Q: What does r²SCAN+U give for RbCe(SO4)2·H2O (P21/c)?
A: The average Bader charge of Rb is 0.91 e, the average Bader charge of Ce is 2.34 e, the average Bader charge of H is 0.63 e, the average Bader charge of S is 4.08 e and the average Bader charge of O is -1.41 e.

Task: estimate the DFT-r2SCAN result for orthorhombic Ta₅Nb₇ (Cmmm).
Answer: average Bader charge of Ta -0.08 e and average Bader charge of Nb 0.06 e

Q: What does DFT-r2SCAN give for monoclinic NbV₂Ga₂ (C2/m)?
A: The average Bader charge of Nb is 0.35 e, the average Bader charge of V is 0.49 e and the average Bader charge of Ga is -0.66 e.

Task: estimate the DFT-r2SCAN result for rhombohedral NaMg₂NpO₆ (R3).
Answer: average Bader charge of Na 0.88 e, average Bader charge of Mg 1.76 e, average Bader charge of Np 2.88 e and average Bader charge of O -1.22 e

Task: estimate the DFT-r2SCAN result for rhombohedral Y₄RuCu₂In (R-3m).
Answer: average Bader charge of Y 1.50 e, average Bader charge of Ru -2.28 e, average Bader charge of Cu -1.14 e and average Bader charge of In -1.45 e

Q: What does DFT-r2SCAN give for Fr2LiPd3F12 (R-3m)?
A: The average Bader charge of Fr is 0.96 e, the average Bader charge of Li is 0.93 e, the average Bader charge of Pd is 1.62 e and the average Bader charge of F is -0.64 e.

Q: What does r²SCAN+rVV10 give for triclinic C₇H₁₀NO₆P (P-1)?
A: The average Bader charge of C is 0.27 e, the average Bader charge of H is 0.39 e, the average Bader charge of P is 3.87 e, the average Bader charge of O is -1.41 e and the average Bader charge of N is -1.20 e.

Q: What does DFT-r2SCAN give for rhombohedral LaY₂Ir₉ (R-3m)?
A: The average Bader charge of La is 1.63 e, the average Bader charge of Y is 1.79 e and the average Bader charge of Ir is -0.58 e.

Q: What does r²SCAN+U give for trirutile Cr₂MoO₆?
A: The average Bader charge of Cr is 1.93 e, the average Bader charge of Mo is 2.94 e and the average Bader charge of O is -1.13 e.

Task: estimate the r²SCAN+U result for InCrO4 (Cmcm).
Answer: average Bader charge of In 2.05 e, average Bader charge of Cr 2.13 e and average Bader charge of O -1.04 e

Q: What does DFT-r2SCAN give for orthorhombic NbRh₂Au (Pmmn)?
A: The average Bader charge of Nb is 1.50 e, the average Bader charge of Rh is -0.43 e and the average Bader charge of Au is -0.64 e.

Q: What does DFT-r2SCAN give for monoclinic Y₆C₂TeSe₃ (C2/m)?
A: The average Bader charge of Y is 1.77 e, the average Bader charge of C is -2.39 e, the average Bader charge of Te is -1.40 e and the average Bader charge of Se is -1.48 e.